Calculated properties

Q: What does rev-vdW-DF2 give for a bilayer of GaSe-type GaInS2 (S-In-Ga-S from the bottom) on ZrS2 in AbC AbbA stacking (stacking sequence read from the bottom up, capital letters denote anions, lattice-matched by strain) (remark: not checked against measurements)?
A: The E_VBM − E_vac (top side) is -6.199 eV and the conduction-band minimum (CBM) measured from the upper-surface vacuum level is -5.082 eV.

Task: estimate the DFT (LDA) result for a two-dimensional NbOBr2 monolayer with the NbOI2-type lattice (+2% along the metal-oxygen chain axis, halogen-bridged axis held at its value, relaxed from the polar configuration) (remark: not checked against measurements).
Answer: E_VBM − E_vac (top side) -5.833 eV and conduction-band minimum (CBM) measured from the upper-surface vacuum level -5.003 eV

Task: estimate the rev-vdW-DF2 result for a bilayer of H-MoSTe (S-Mo-Te from the bottom) in AbA BcB stacking (anion positions in capital letters, lowest atomic plane first) (remark: not checked against measurements; rough, as the gap is nearly or fully closed).
Answer: E_VBM − E_vac (top side) -3.574 eV and conduction-band minimum (CBM) measured from the upper-surface vacuum level -3.528 eV

Q: What does HSE06 on r²SCAN+rVV10 geometries give for the SnS-type SnSiSSe monolayer with an upper Si–Se sublayer and a lower Sn–S sublayer (optimized from a polar starting geometry) (remark: not checked against measurements; another form is lower than the polar one)?
A: The VBM vs. top-side vacuum level at fractional position 0.82 along Γ–X, counted from Γ is -5.588 eV and the conduction band minimum relative to the vacuum above (at 0.12 of the way from Y to S) is -4.167 eV.

Task: estimate the DFT (LDA) result for a bilayer of HfSSe (S-Hf-Se from the bottom) on HfS2 in AbC AcB stacking (sites lettered from the bottom, anions in capitals, strained to a common lattice) (remark: not checked against measurements).
Answer: E_VBM − E_vac (top side) -5.742 eV and conduction-band minimum (CBM) measured from the upper-surface vacuum level -5.402 eV

Task: estimate the DFT (LDA) result for an α-In2Se3-type monolayer of AlGaS2Se (S-Al-Se-Ga-S from the bottom) (the polar form is the one with its fourfold metal below, in the reversed form with its fourfold metal above, on the polar form's lattice) (remark: not checked against measurements).
Answer: E_VBM − E_vac (top side) -5.087 eV and conduction-band minimum (CBM) measured from the upper-surface vacuum level -3.857 eV

Q: What does DFT (r2SCAN) give for a two-dimensional NbOF2 monolayer with the NbOI2-type lattice (optimized from a polar starting geometry) (remark: not checked against measurements; another form is lower than the polar one)?
A: The E_VBM − E_vac (top side) is -6.313 eV and the conduction-band minimum (CBM) measured from the upper-surface vacuum level is -5.769 eV.

Q: What does HSE06 on r²SCAN+rVV10 geometries give for an α-In2Se3-type monolayer of AlGaTe3 (Te-Al-Te-Ga-Te from the bottom) (the polar form is the one with its fourfold metal below, in the reversed form with its fourfold metal above, on the polar form's lattice) (remark: not checked against measurements; the polar form is unstable)?
A: The vacuum-aligned VBM (top-side vacuum, at fractional distance 0.30 from Γ to M) is -4.718 eV and the EC(M) − E_vac,top is -3.430 eV.

Q: What does HSE06 on r²SCAN+rVV10 geometries give for a 4-layer stack of GaS in AbbA BaaB AbbA BaaB stacking (sites lettered from the bottom, anions in capitals) (remark: not checked against measurements)?
A: The valence band maximum at the Γ point with respect to the top-surface vacuum level is -6.283 eV, the layer 1 character of the valence-band maximum (bottom layer = 1) is 13 %, the layer 2 character of the valence-band maximum (bottom layer = 1) is 37 %, the layer 3 character of the valence-band maximum (bottom layer = 1) is 37 %, the layer 4 character of the valence-band maximum (bottom layer = 1) is 13 % and the EC(M) − E_vac,top is -3.753 eV.

Task: estimate the HSE06 on r²SCAN+rVV10 geometries result for 4-layer GaSe with stacking sequence AbbA-BccB-CbbC-AccA (anion positions in capital letters, lowest atomic plane first) (remark: not checked against measurements).
Answer: vacuum-aligned VBM (top-side vacuum, at fractional distance 0.08 from Γ to M) -5.724 eV, layer 1 character of the valence-band maximum (bottom layer = 1) 14 %, layer 2 character of the valence-band maximum (bottom layer = 1) 36 %, layer 3 character of the valence-band maximum (bottom layer = 1) 36 %, layer 4 character of the valence-band maximum (bottom layer = 1) 14 % and EC(Γ) − E_vac,top -3.595 eV

Task: estimate the optB86b-vdW result for a bilayer of α-In2Se3-type Al2Se3 (fourfold side down) in AbBcA BaAcB stacking (anion positions in capital letters, lowest atomic plane first) (remark: not checked against measurements; rough, as the gap is nearly or fully closed).
Answer: E_VBM − E_vac (top side) -6.593 eV and conduction-band minimum (CBM) measured from the upper-surface vacuum level -6.503 eV

Q: What does rev-vdW-DF2 give for bilayer GaSe-structure Ga2SSe in AbbA BccB stacking with Se faces meeting at the interface (S-Ga-Ga-Se below, Se-Ga-Ga-S above) (anion positions in capital letters, lowest atomic plane first) (remark: not checked against measurements)?
A: The E_VBM − E_vac (top side) is -6.036 eV and the conduction-band minimum (CBM) measured from the upper-surface vacuum level is -4.419 eV.

Task: estimate the optB86b-vdW result for a parallel bilayer of H-WTe2 on SnS2 in AbC AbA stacking (stacking sequence read from the bottom up, capital letters denote anions, lattice-matched by strain) (remark: not checked against measurements; rough, as the gap is nearly or fully closed).
Answer: E_VBM − E_vac (top side) -4.928 eV and conduction-band minimum (CBM) measured from the upper-surface vacuum level -4.903 eV

Task: estimate the DFT (LDA) result for a 4-layer stack of WSi2N4 in AbBcBbA BcCaCcB CaAbAaC BcCaCcB stacking (anion positions in capital letters, lowest atomic plane first) (remark: not checked against measurements).
Answer: E_VBM − E_vac (top side) -5.192 eV and conduction-band minimum (CBM) measured from the upper-surface vacuum level -3.418 eV

Task: estimate the r²SCAN+rVV10 result for an SnS-type monolayer of SnGeTe2 (Ge and Te above, Sn and Te below) (optimized from a polar starting geometry) (remark: not checked against measurements).
Answer: VBM vs. top-side vacuum level at fractional position 0.80 along Γ–X, counted from Γ -4.486 eV and conduction band minimum relative to the vacuum above (at 0.12 of the way from Y to S) -3.509 eV

Task: estimate the optB86b-vdW result for MoS2 (6 layers) in stacking configuration AbA→BcB→CaC→AbA→BcB→AbA (anion positions in capital letters, lowest atomic plane first) (remark: not checked against measurements).
Answer: E_VBM − E_vac (top side) -5.487 eV and conduction-band minimum (CBM) measured from the upper-surface vacuum level -4.600 eV